Task: estimate the RPBE result for tetragonal HfCoNiSi₂ (I4̄m2).
Answer: N(E) within ~0.2 eV of EF 0.593 states/eV per atom, spin polarization near EF 6.37 % and largest atomic spin magnetic moment 0.450 μ_B

Task: estimate the DFT (r2SCAN) result for monoclinic Hf₆C₅ (110) (C2/m) (4.7 Å thick).
Answer: N(E) within ~0.2 eV of EF 0.696 states/eV per atom

Q: What does DFT-PBE give for cubic TaNb₃ (Fm3̄m)?
A: The N(E) within ~0.2 eV of EF is 1.451 states/eV per atom and the Fermi-surface average of vF is 5.388 10⁵ m/s.

Q: What does DFT (r2SCAN) give for the (010) surface of alpha-TiO (C2/m) (6.1 Å film)?
A: The N(E) within ~0.2 eV of EF is 0.355 states/eV per atom.

Q: What does r²SCAN+rVV10 give for anti-NiAs-type niobium nitride (101̄0) (5.1 Å thick)?
A: The N(E) within ~0.2 eV of EF is 0.718 states/eV per atom.

Task: estimate the optB88-vdW result for monoclinic NbSnS₄ (C2/m).
Answer: N(E) within ~0.2 eV of EF 0.404 states/eV per atom

Q: What does DFT (r2SCAN) give for tetragonal YScPb (100) (I4/mmm) (6.7 Å thick)?
A: The N(E) within ~0.2 eV of EF is 1.239 states/eV per atom.

Task: estimate the DFT-PBEsol result for the (10-10) surface of Sn2CGe (P63mc) (13.5 Å film) (remark: doubtful).
Answer: N(E) within ~0.2 eV of EF 0.477 states/eV per atom

Q: What does DFT (r2SCAN) give for hexagonal V₂WC₃ (101̄0) (P6̄2c) (4.3 Å thick)?
A: The N(E) within ~0.2 eV of EF is 0.950 states/eV per atom.

Task: estimate the DFT-PBE result for a (100) film of W₃Mo₂ (t_film ≈ 13 Å, surface ∥ parent {211}_cubic).
Answer: N(E) within ~0.2 eV of EF 0.769 states/eV per atom

Task: estimate the DFT (r2SCAN) result for a (0001) film of nickel (~12 Å thick, outermost Ni replaced by Cu).
Answer: N(E) within ~0.2 eV of EF 0.998 states/eV per atom, spin polarization near EF -69.29 % and largest atomic spin magnetic moment 0.723 μ_B

Q: What does revPBE give for tetragonal Co₃Cu (100) (I4/mmm) (7.0 Å thick)?
A: The N(E) within ~0.2 eV of EF is 1.122 states/eV per atom, the spin polarization near EF is -79.41 % and the largest atomic spin magnetic moment is 1.780 μ_B.

Task: estimate the DFT-PBE result for orthorhombic TiCoSi (100) (Pnma) (12.2 Å thick).
Answer: N(E) within ~0.2 eV of EF 0.954 states/eV per atom

Q: What does DFT-PBE give for ThCr2Si2-type BaPd₂As₂ (100) (I4/mmm) (8.9 Å thick)?
A: The N(E) within ~0.2 eV of EF is 0.389 states/eV per atom.

Task: estimate the DFT-PBE result for tetragonal FeCu₃ (P4/mmm).
Answer: N(E) within ~0.2 eV of EF 0.626 states/eV per atom, Fermi-surface average of vF 4.321 10⁵ m/s, spin polarization near EF -49.30 %, shear modulus (VRH average) 54.12 GPa, polycrystalline Young's modulus (Hill) 144.2 GPa and elastic modulus C11 239.6 GPa

Task: estimate the DFT-PBEsol result for L12 Fe₃Ga (111) (8.3 Å thick).
Answer: N(E) within ~0.2 eV of EF 0.990 states/eV per atom, spin polarization near EF -30.62 % and largest atomic spin magnetic moment 2.401 μ_B